When the reaction O-H* + O-Ti(C5Me5)(OMe)2* → (O)2Ti(C5Me5)(OMe)* + MeOH (later ligand exchange; following O-H* + Ti(C5Me5)(OMe)3 → O-Ti(C5Me5)(OMe)2* + MeOH; the grafted Ti is bonded to one O of the surface) on amorphous SiO2 with 4.1 OH per nm² (1.45 nm² cell) is calculated with RPBE//r2SCAN+rVV10 (remark: r2SCAN+rVV10 missed its lab check on barriers; may be largely strain; one patch of a glass that a learned potential made), the E$_a$ is 1.29 eV and the activation barrier for the reverse reaction, starting from the adsorbed products is 0.12 eV.